gaseous Hf(SiH3)Cl3⁻, doublet, anion of: trichloro(silyl)hafnium / ωB97X-D3(BJ) / ZPVE: 0.722 eV / lowest normal-mode frequency (harmonic): 47 cm⁻¹ / highest harmonic vibrational frequency: 2119 cm⁻¹